Ti4WNbSi2C8 in Pm, No. 6 by DFT-PBEsol (remark: doubtful: the cell and its end members may not have kept one structure) → energy of mixing from WTi2SiC4 and NbTi2SiC4 in the Pm structure 23.21 meV/atom